We ran B3LYP-D4/C-PCM on the aqueous first transition state for cleaving the In-As bond of In(OH)₂(H₂O)-AsH₂ (an InAs cluster) by acid hydrolysis involving H₃O⁺ (3 further explicit waters, etchant at 1 mol/L, hydrolysis; at this point: 3 H transfers) and found that its abs(ν_imag) is 1090 cm⁻¹.
When the activated complex through which BBr₃ and TiCl₄ exchange ligands in the gas phase to form BBr₂Cl and TiBrCl₃ (step 1 of 2 on the singlet surface) is calculated with ωB97X-D3(BJ), the imaginary-mode wavenumber (magnitude) is 176 cm⁻¹ and the overall charge on the first reactant's atoms by Hirshfeld (stockholder) partitioning is 0.01 e.
We ran ωB97X-D3(BJ) on the transition state for the gas-phase abstraction reaction B(CH₃)₃ + O → B(CH₂)(CH₃)₂ + OH (triplet pathway) and found that its imaginary-mode wavenumber (magnitude) is 1315 cm⁻¹, its overall charge on the first reactant's atoms by Hirshfeld (stockholder) partitioning is 0.11 e and its spin density summed over the first reactant's atoms is 0.49.
When the transition state of the gas-phase oxidative addition RhCl3 + HF → RhHCl3F (triplet path) is calculated with ωB97X-D3(BJ), the imaginary-mode wavenumber (magnitude) is 867 cm⁻¹, the overall charge on the first reactant's atoms by Hirshfeld (stockholder) partitioning is 0.12 e and the spin density summed over the first reactant's atoms is 1.89.
We ran ωB97X-D3(BJ) on the transition state of the gas-phase reaction Hf(CH3O)(MeCp)2(CH3) + Si(O)(OSiH3)2 → Hf(OSi(OSiH3)2(cyclo[C(CH3)CHCHCHCH]))(CH3O)(MeCp)(CH3) (singlet path; second reactant: a molecular model of a silanone, which is an Si=O; surface modeled: silica) and found that its imaginary-mode wavenumber (magnitude) is 99 cm⁻¹ and its overall charge on the first reactant's atoms by Hirshfeld (stockholder) partitioning is -0.13 e.
When the activated complex through which Ti(CH₃)Cl₃ and AlCl₃ exchange ligands in the gas phase to form TiCl₄ and Al(CH₃)Cl₂ (singlet PES) is calculated with ωB97X-D3(BJ), the imaginary-mode wavenumber (magnitude) is 46 cm⁻¹ and the overall charge on the first reactant's atoms by Hirshfeld (stockholder) partitioning is 0.07 e.
We ran ωB97X-D3(BJ) on the transition state of the gas-phase protolysis Ir(CH2CHCHCH2)Cp + HI → Ir(CH2CHCHCH2)I + CpH (singlet PES) and found that its imaginary-mode wavenumber (magnitude) is 227 cm⁻¹ and its overall charge on the first reactant's atoms by Hirshfeld (stockholder) partitioning is 0.59 e.
When the activated complex through which Al(CH₃)₂Cl and SiH₂I₂ exchange ligands in the gas phase to form Al(CH₃)₂I and SiH₂ClI (singlet PES) is calculated with ωB97X-D3(BJ), the imaginary-mode wavenumber (magnitude) is 120 cm⁻¹ and the overall charge on the first reactant's atoms by Hirshfeld (stockholder) partitioning is 0.00 e.
When the gas-phase oxidative-addition TS for RuCl₄ + N₂H₄ → Ru(NH₂)₂Cl₄ (2-step triplet route, step 2) is calculated with ωB97X-D3(BJ) (remark: spin-contaminated), the imaginary-mode wavenumber (magnitude) is 401 cm⁻¹, the internuclear distance R(Cl–N) of the additional bond between the two reactant fragments is 4.02 Å, the Mayer bond order (MBO) of the additional Cl–N bond linking the reactants is 0.13, the overall charge on the first reactant's atoms by Hirshfeld (stockholder) partitioning is -0.37 e and the spin density summed over the first reactant's atoms is 1.61.
When the first-order saddle point on the gas-phase protolysis pathway from MoCl₄ + HBr to MoBrCl₃ + HCl (triplet pathway) is calculated with ωB97X-D3(BJ), the imaginary-mode wavenumber (magnitude) is 183 cm⁻¹, the overall charge on the first reactant's atoms by Hirshfeld (stockholder) partitioning is 0.12 e and the spin density summed over the first reactant's atoms is 1.89.
We ran ωB97X-D3(BJ) on the transition state of the gas-phase protolysis PtClI(CO)2 + HI → PtI2(CO)2 + HCl (singlet path) and found that its imaginary-mode wavenumber (magnitude) is 696 cm⁻¹ and its overall charge on the first reactant's atoms by Hirshfeld (stockholder) partitioning is 0.18 e.
We ran ωB97X-D3(BJ) on the activated complex through which PtHCl(CO)₂ and SiH₄ exchange ligands in the gas phase to form PtH₂(CO)₂ and SiH₃Cl (step 2 of 2 on the singlet surface) and found that its imaginary-mode wavenumber (magnitude) is 204 cm⁻¹, its internuclear distance R(Pt–Si) of the additional bond between the two reactant fragments is 2.55 Å, its Mayer bond order (MBO) of the additional Pt–Si bond linking the reactants is 0.51 and its overall charge on the first reactant's atoms by Hirshfeld (stockholder) partitioning is 0.06 e.
We ran B3LYP-D4/C-PCM on the second transition state in the aqueous cleavage of the Ti-N bond of Ti(OH)3-NHTi(OH)3 (a cluster model of the oxidised surface of a nitride of Ti) by H2SO4 (3 further explicit waters, etchant at 1 mol/L, its parts already together, a path on which the metal first binds the new group; at this point: Ti-O forms) and found that its abs(ν_imag) is 125 cm⁻¹.
We ran ωB97X-D3(BJ) on the transition state of the gas-phase addition Mo((CH3)3CN)2(N(CH3)2)2 + HCl → Mo((CH3)3CNH)((CH3)3CN)(N(CH3)2)2Cl (singlet PES) and found that its imaginary-mode wavenumber (magnitude) is 865 cm⁻¹ and its overall charge on the first reactant's atoms by Hirshfeld (stockholder) partitioning is 0.24 e.
When the first-order saddle point on the gas-phase protolysis pathway from RhF₆ + CH₃CH₂OH to Rh(CH₃CH₂O)F₅ + HF (multiplicity 2, step 2 of 2) is calculated with ωB97X-D3(BJ) (remark: spin-contaminated), the imaginary-mode wavenumber (magnitude) is 182 cm⁻¹, the overall charge on the first reactant's atoms by Hirshfeld (stockholder) partitioning is -0.44 e and the spin density summed over the first reactant's atoms is -0.03.
We ran ωB97X-D3(BJ) on the first-order saddle point on the gas-phase protolysis pathway from MoCl₂F₂ + HF to MoClF₃ + HCl (triplet pathway) and found that its imaginary-mode wavenumber (magnitude) is 112 cm⁻¹, its overall charge on the first reactant's atoms by Hirshfeld (stockholder) partitioning is -0.07 e and its spin density summed over the first reactant's atoms is 1.97.
We ran ωB97X-D3(BJ) on the first-order saddle point on the gas-phase protolysis pathway from WO(OH)₂F₂ + H₂O to WO(OH)₃F + HF (singlet PES) and found that its imaginary-mode wavenumber (magnitude) is 426 cm⁻¹ and its overall charge on the first reactant's atoms by Hirshfeld (stockholder) partitioning is -0.06 e.
We ran ωB97X-D3(BJ) on the transition state of the gas-phase abstraction Pt(CH3)3Cp + O → Pt(CH2)(CH3)2Cp + OH (triplet pathway) and found that its imaginary-mode wavenumber (magnitude) is 1000 cm⁻¹, its overall charge on the first reactant's atoms by Hirshfeld (stockholder) partitioning is 0.16 e and its spin density summed over the first reactant's atoms is 0.51.
We ran ωB97X-D3(BJ) on the activated complex through which SnH₃(CH₃) and BH₃ exchange ligands in the gas phase to form SnH₄ and BH₂CH₃ (singlet PES) and found that its imaginary-mode wavenumber (magnitude) is 296 cm⁻¹, its internuclear distance R(Sn–B) of the additional bond between the two reactant fragments is 2.65 Å, its Mayer bond order (MBO) of the additional Sn–B bond linking the reactants is 0.20 and its overall charge on the first reactant's atoms by Hirshfeld (stockholder) partitioning is 0.23 e.
We ran ωB97X-D3(BJ) on the transition state of the gas-phase abstraction Ti(N(CH3)2)2Cl2 + SiCl3 → Ti(N(CH3)2)2Cl + SiCl4 (doublet path) and found that its imaginary-mode wavenumber (magnitude) is 144 cm⁻¹, its internuclear distance R(Ti–Cl) of the additional bond between the two reactant fragments is 3.20 Å, its Mayer bond order (MBO) of the additional Ti–Cl bond linking the reactants is 0.12, its internuclear distance R(Ti–Si) of the additional bond between the two reactant fragments is 2.79 Å, its Mayer bond order (MBO) of the additional Ti–Si bond linking the reactants is 0.38 and its overall charge on the first reactant's atoms by Hirshfeld (stockholder) partitioning is -0.09 e.
We ran ωB97X-D3(BJ) on the first-order saddle point on the gas-phase protolysis pathway from W(NH₂)₂Cl₄ + NH₃ to W(NH₂)₃Cl₃ + HCl (step 1 of 2 on the singlet surface) and found that its imaginary-mode wavenumber (magnitude) is 75 cm⁻¹ and its overall charge on the first reactant's atoms by Hirshfeld (stockholder) partitioning is -0.22 e.
When the transition state of the gas-phase silylation MoHCp(CO)3 + Si2H6 → Mo(SiH3)Cp(CO)3 + SiH4 (singlet PES) is calculated with ωB97X-D3(BJ), the imaginary-mode wavenumber (magnitude) is 368 cm⁻¹, the internuclear distance R(Mo–Si) of the additional bond between the two reactant fragments is 2.77 Å, the Mayer bond order (MBO) of the additional Mo–Si bond linking the reactants is 0.45 and the overall charge on the first reactant's atoms by Hirshfeld (stockholder) partitioning is 0.36 e.
We ran ωB97X-D3(BJ) on the transition state of the gas-phase protolysis TaH3Cp2 + HCl → TaH3CpCl + CpH (singlet PES) and found that its imaginary-mode wavenumber (magnitude) is 88 cm⁻¹ and its overall charge on the first reactant's atoms by Hirshfeld (stockholder) partitioning is 0.47 e.
When the first-order saddle point on the gas-phase protolysis pathway from WO(NH₂)₂F₂ + NH₃ to WO(NH₂)₃F + HF (singlet PES) is calculated with ωB97X-D3(BJ), the imaginary-mode wavenumber (magnitude) is 72 cm⁻¹ and the overall charge on the first reactant's atoms by Hirshfeld (stockholder) partitioning is -0.06 e.